DFT results

rhombohedral GeSb2SeTe3 (space group #160) / HSEsol (remark: doubtful: the step to a band edge, which was taken from another method's bands, may not hold here) / calculated direct band gap: 0.228 eV
TlBS3 (space group P21/c), (010) surface, 17.6 Å film / DFT-PBEsol / calculated direct band gap: 1.892 eV
tetragonal GaIn2P3 (space group #119) / HSE06@PBE / calculated direct band gap: 1.575 eV
(11-20) trigonal ordered Sc0.5Al0.5N surface (space group #156), 8.4 Å thick / DFT-PBEsol / calculated direct band gap: 2.199 eV